Calculated properties

HSE06 on r2SCAN geometries predicts that a Zn atom (bonded to 5 O; 2.81 Å from the defect) at interstitial H (charge -1; as H on metal; nearest metals In at 1.9 Å, In at 2.0 Å, Zn at 2.8 Å, In at 2.9 Å and Zn at 3.1 Å) in amorphous indium zinc oxide with an atomic In:Zn ratio of 1:2 (remark: such values missed their lab check; a learned potential made the glass; usually not the lowest form at this charge) has a ⁶⁷Zn quadrupole coupling C_Q (eQV_zz/h) of 16.1 MHz.
r²SCAN predicts that a Zn atom (bonded to 3 O; to 4 O without the defect; 3.40 Å from the defect) at an O vacancy with one H 2.2 Å away (charge -1; as H on metal; the missing O was bonded to 4 Zn; the metals nearest to the vacant site are Zn at 1.6 Å, Zn at 1.6 Å, Zn at 1.9 Å, Zn at 2.3 Å and Zn at 3.4 Å) in amorphous indium zinc oxide with an atomic In:Zn ratio of 1:5 (remark: such values missed their lab check; a learned potential made the glass; it may ionize in a larger cell; metals trap two of the electrons, and in HSE06 such forms are almost never as stable as charge +1) has a ⁶⁷Zn quadrupole coupling C_Q (eQV_zz/h) of 54.8 MHz and a η$_Q$ of 0.26.
LAK on r2SCAN geometries predicts that a Zn atom (bonded to 3 O; to 4 O without the defect; 2.93 Å from the defect) at an O vacancy (charge +2; the missing O was bonded to 1 Ga and 2 Zn; nearest metals Ga at 2.3 Å, Zn at 2.4 Å, Zn at 2.9 Å, Ga at 2.9 Å and Ga at 3.1 Å) in amorphous gallium zinc oxide with an atomic Ga:Zn ratio of 1:1 (remark: such values missed their lab check; a learned potential made the glass) has a ⁶⁷Zn quadrupole coupling C_Q (eQV_zz/h) of 49.9 MHz.
LAK on r2SCAN geometries gives a Zn atom (bonded to 4 O at 1.93 to 2.03 Å) (the lower in coupling of 2 such) in amorphous phase of In-Ga-Zn-O with 1:3:6 cation stoichiometry (defect-free, quenched sample 8) (remark: such values missed their lab check; a learned potential made the glass) a ⁶⁷Zn quadrupole coupling C_Q (eQV_zz/h) of -19.4 MHz.
r2SCAN with semicore states gives a Zn atom (bonded to 4 O at 1.99 to 2.10 Å) in amorphous indium zinc oxide with an atomic In:Zn ratio of 1:3 (defect-free, quenched sample 5) (remark: such values missed their lab check; a learned potential made the glass; the sign means little, as η is near 1) a ⁶⁷Zn quadrupole coupling C_Q (eQV_zz/h) of -17.3 MHz.
r²SCAN gives a Zn atom (bonded to 4 O; to 5 O without the defect; 3.64 Å from the defect) at interstitial H (charge +1; as a hydroxyl; nearest metals Zn at 2.2 Å, Ga at 2.5 Å, Zn at 2.5 Å, Zn at 2.9 Å and Ga at 3.0 Å) in amorphous gallium zinc oxide with an atomic Ga:Zn ratio of 1:2 (remark: such values missed their lab check; a learned potential made the glass) a ⁶⁷Zn quadrupole coupling C_Q (eQV_zz/h) of -21.1 MHz and a η$_Q$ of 0.88.